First-principles data

[r2SCAN+U] Mg4NiO5 in P6_3/mmc, hexagonal, temperature: 300: Γ_4ph/Γ_total of heat-carrying phonons at 300 K (r2SCAN+U, BTE) = 7.2 %, mean free path at which the normalized cumulative κ_ph reaches 0.5 at 300 K in r²SCAN+U BTE calculations = 15.5 nm, enhancement of lattice thermal conductivity by isotopic purification at 300 K (r2SCAN+U) = 8.6 %
[r2SCAN+rVV10] (10-11)-oriented LiAsSe2 surface in R-3m, rhombohedral: E_surf = 0.35 J m-2
[isotropic Eliashberg theory in r2SCAN] LaZn2Si2 in I4/mmm: superconducting T_c within the isotropic approximation to Eliashberg theory = 1.1 K
[DFT (r2SCAN)] (101)-oriented ThReCo surface in Imma, orthorhombic: work function φ = 2.68 eV